Calculated properties

antifluorite Li2S in Fm-3m, (110) surface, 4.0 Å film by HSE06@PBE → electron affinity 1.61 eV
Zr2Hf3S10 in C2/m, two-dimensional structure, 2 monolayers by RPBE → electron affinity 5.27 eV